Simulation summary

one Ru atom on free-standing monolayer 1H-MoS2 with two S vacancies, one in each face and as close as they can be, at 6% biaxial tension, at the transition state for passing through | r2SCAN+rVV10 | perpendicular distance from the mid-plane of the sheet: 0.00 angstrom | atoms-in-molecules (AIM) charge on Ru: -0.38 e | Hirshfeld spin population of Ru, N↑ − N↓: 0.98 Bohr magnetons | total spin moment of the cell: 0 Bohr magnetons | shortest Ru–Mo interatomic distance: 2.34 angstrom | sheet deformation energy: 0.55 eV
one Zn atom on free-standing graphene with a six-atom hole (one ring) whose 6 rim atoms each carry one H, where it lands | r2SCAN+rVV10 (remark: this method missed its lab check) | perpendicular distance from the mid-plane of the sheet: 2.53 angstrom
single Rh atom on unsupported 1H-phase WS2 monolayer with a pore left by removing one W and its full shell of six S, where it lands | r2SCAN+rVV10 (remark: this method missed its lab check) | perpendicular distance from the mid-plane of the sheet: 0.01 angstrom
one Rh atom on free-standing pristine monolayer h-BN, at 4% biaxial tension, where it lands | r2SCAN+rVV10 (remark: this method missed its lab check) | perpendicular distance from the mid-plane of the sheet: 1.89 angstrom
one Au atom on substrate-free graphene with a V_6 hole (one C6 ring removed) and one F attached to each of its 6 rim atoms, where it lands | r2SCAN+rVV10 (remark: this method missed its lab check) | perpendicular distance from the mid-plane of the sheet: 2.18 angstrom
one Bi adatom on a free-standing one-layer h-BN sheet with a single B vacancy whose 3 rim atoms are O in place of the host atoms, at the transition state for passing through | r2SCAN+rVV10 | perpendicular distance from the mid-plane of the sheet: 0.12 angstrom | atoms-in-molecules (AIM) charge on Bi: 0.86 e | Hirshfeld spin population of Bi, N↑ − N↓: 0.66 Bohr magnetons | total spin moment of the cell: 1 Bohr magnetons | shortest Bi–B interatomic distance: 2.21 angstrom | shortest Bi–O interatomic distance: 2.24 angstrom
free-standing monolayer 1H-MoS2 with a 21.8°, S-S-bonded 5-7 tilt boundary and one adsorbed Y atom, where it lands | r2SCAN+rVV10 (remark: this method missed its lab check) | perpendicular distance from the mid-plane of the sheet: 2.55 angstrom
one W atom on substrate-free graphene with a V_6 hole (one C6 ring removed) and one H attached to each of its 6 rim atoms, where it lands | r2SCAN+rVV10 (remark: this method missed its lab check) | perpendicular distance from the mid-plane of the sheet: 1.61 angstrom
Cu adatom on freestanding pristine 1H-WSe2 monolayer, biaxially stretched by 6%, at the transition state for passing through | r2SCAN+rVV10 | perpendicular distance from the mid-plane of the sheet: 0.00 angstrom | atoms-in-molecules (AIM) charge on Cu: 0.12 e | Hirshfeld spin population of Cu, N↑ − N↓: 0.10 Bohr magnetons | total spin moment of the cell: 1 Bohr magnetons | shortest Cu–W interatomic distance: 2.37 angstrom | shortest Cu–Se interatomic distance: 2.54 angstrom
one Ir atom on free-standing pristine monolayer h-BN, at 2% biaxial tension, where it lands | r2SCAN+rVV10 (remark: this method missed its lab check) | perpendicular distance from the mid-plane of the sheet: 1.90 angstrom
single Bi atom on freestanding 1H-WS2 monolayer with two adjacent S column vacancies (four S atoms missing), where it lands | r2SCAN+rVV10 (remark: this method missed its lab check) | perpendicular distance from the mid-plane of the sheet: 2.29 angstrom
one In atom on free-standing pristine graphene, where it lands | r2SCAN+rVV10 (remark: this method missed its lab check) | perpendicular distance from the mid-plane of the sheet: 2.39 angstrom
one Y atom on free-standing monolayer 1H-WS2 with a vacancy of one W and all its six S neighbours, where it lands | r2SCAN+rVV10 (remark: this method missed its lab check) | perpendicular distance from the mid-plane of the sheet: 1.08 angstrom
one Ti atom on a free-standing 1H-MoSe2 sheet with an isolated Mo vacancy, where it lands | r2SCAN+rVV10 (remark: this method missed its lab check) | perpendicular distance from the mid-plane of the sheet: 0.00 angstrom
single Sn atom on unsupported 1H-phase MoSe2 monolayer with a pore left by removing one Mo and its full shell of six Se, where it lands | r2SCAN+rVV10 (remark: this method missed its lab check) | perpendicular distance from the mid-plane of the sheet: 0.01 angstrom
isolated Ta atom on free-standing monolayer 1H-MoS2 with one ring bounded by three vacant S columns, where it lands | r2SCAN+rVV10 (remark: this method missed its lab check) | perpendicular distance from the mid-plane of the sheet: 1.53 angstrom
one Ti atom on suspended graphene bearing a triple-vacancy defect, where it lands | r2SCAN+rVV10 (remark: this method missed its lab check) | perpendicular distance from the mid-plane of the sheet: 0.01 angstrom
one Re atom on free-standing pristine monolayer 1H-WS2, where it lands | r2SCAN+rVV10 (remark: this method missed its lab check) | perpendicular distance from the mid-plane of the sheet: 2.81 angstrom
single Au atom on freestanding 1T-PtSe2 monolayer with two Se vacancies at nearest sites on opposite faces, at the transition state for passing through | r2SCAN+rVV10 | perpendicular distance from the mid-plane of the sheet: 0.00 angstrom | atoms-in-molecules (AIM) charge on Au: -0.02 e | shortest Au–Pt interatomic distance: 2.43 angstrom | sheet deformation energy: 1.80 eV
single Bi atom on freestanding 1T-ZrS2 monolayer with two S vacancies at nearest sites on opposite faces, where it lands | r2SCAN+rVV10 (remark: this method missed its lab check) | perpendicular distance from the mid-plane of the sheet: 2.04 angstrom
single Ni atom on freestanding pristine monolayer WSe2 in the 1H phase, at the transition state for passing through | r2SCAN+rVV10 | perpendicular distance from the mid-plane of the sheet: 0.00 angstrom | atoms-in-molecules (AIM) charge on Ni: -0.03 e | Hirshfeld spin population of Ni, N↑ − N↓: 0.00 Bohr magnetons | total spin moment of the cell: 0 Bohr magnetons | shortest Ni–W interatomic distance: 2.25 angstrom | shortest Ni–Se interatomic distance: 2.52 angstrom
one Ni adatom on free-standing monolayer 1H-MoS2 with two S vacancies, one per face at the closest possible separation, under 2% biaxial tensile strain, where it lands | r2SCAN+rVV10 (remark: this method missed its lab check) | perpendicular distance from the mid-plane of the sheet: 1.72 angstrom
isolated K atom on substrate-free 1H-NbS2 single layer with a through-thickness S divacancy, one S atom missing from each face at the same lateral site, at the transition state for passing through | rev-vdW-DF2 | perpendicular distance from the mid-plane of the sheet: 0.00 angstrom | atoms-in-molecules (AIM) charge on K: 0.69 e | Hirshfeld spin population of K, N↑ − N↓: 0.00 Bohr magnetons | total spin moment of the cell: 0 Bohr magnetons | shortest K–S interatomic distance: 2.84 angstrom | shortest K–Nb interatomic distance: 3.00 angstrom
free-standing monolayer h-BN with a four-atom hole (one N and its three neighbours) whose 6 rim atoms each carry one H, plus one adsorbed Mg atom, where it lands | r2SCAN+rVV10 (remark: this method missed its lab check) | perpendicular distance from the mid-plane of the sheet: 3.44 angstrom
Na adatom on suspended single-layer 1H-MoS2 with a single Nb_Mo substitution, at the transition state for passing through | r2SCAN+rVV10 | perpendicular distance from the mid-plane of the sheet: 0.00 angstrom | atoms-in-molecules (AIM) charge on Na: 0.73 e | Hirshfeld spin population of Na, N↑ − N↓: 0.00 Bohr magnetons | total spin moment of the cell: 0 Bohr magnetons | shortest Na–Nb interatomic distance: 2.20 angstrom | shortest Na–Mo interatomic distance: 2.25 angstrom
one In atom on a free-standing 1H-MoS2 sheet with an isolated Mo vacancy, at its deepest site | r2SCAN+rVV10 | perpendicular distance from the mid-plane of the sheet: 0.00 angstrom | atoms-in-molecules (AIM) charge on In: 1.36 e | Hirshfeld spin population of In, N↑ − N↓: 0.09 Bohr magnetons | total spin moment of the cell: 3 Bohr magnetons | shortest In–S interatomic distance: 2.57 angstrom | shortest In–Mo interatomic distance: 3.28 angstrom
single V atom on freestanding pristine monolayer MoSe2 in the 1H phase, at the transition state for passing through | r2SCAN+rVV10 (remark: the top is a crossing of two electronic states) | perpendicular distance from the mid-plane of the sheet: 1.83 angstrom | atoms-in-molecules (AIM) charge on V: 1.04 e | Hirshfeld spin population of V, N↑ − N↓: 1.48 Bohr magnetons | total spin moment of the cell: 1 Bohr magnetons | shortest V–Mo interatomic distance: 2.28 angstrom | shortest V–Se interatomic distance: 2.30 angstrom
one K atom on a free-standing 1H-WS2 sheet with an isolated W vacancy, where it lands | r2SCAN+rVV10 (remark: this method missed its lab check) | perpendicular distance from the mid-plane of the sheet: 3.90 angstrom
one Bi adatom on free-standing graphene with a H-saturated four-atom hole (one C and its three neighbours removed), one H per each of 6 edge atoms, at its deepest site | r2SCAN+rVV10 | perpendicular distance from the mid-plane of the sheet: 1.88 angstrom | atoms-in-molecules (AIM) charge on Bi: 0.66 e | Hirshfeld spin population of Bi, N↑ − N↓: 0.87 Bohr magnetons | total spin moment of the cell: 1 Bohr magnetons | shortest Bi–C interatomic distance: 2.27 angstrom
one Ar atom on free-standing graphene with a 21.8° tilt boundary of pentagons and heptagons, at the transition state for passing through | r2SCAN+rVV10 (remark: bonds of the sheet break open) | perpendicular distance to the sheet mid-plane: 0.40 angstrom | lateral offset from the center of the defect: 0.92 angstrom | partial charge on Ar (Bader): 0.16 e | minimum interatomic distance d_min between guest argon and the sheet's carbon: 1.68 angstrom | pore expansion (mean in-plane displacement of the nearest atoms away from the guest): 0.85 angstrom | maximum atomic displacement Δr_max within the membrane: 1.92 angstrom
one Cd atom on suspended graphene bearing a triple-vacancy defect, where it lands | r2SCAN+rVV10 (remark: this method missed its lab check) | perpendicular distance from the mid-plane of the sheet: 1.31 angstrom
single K atom on freestanding 1H-MoS2 monolayer with two adjacent S column vacancies (four S atoms missing), where it lands | r2SCAN+rVV10 (remark: this method missed its lab check) | perpendicular distance from the mid-plane of the sheet: 3.34 angstrom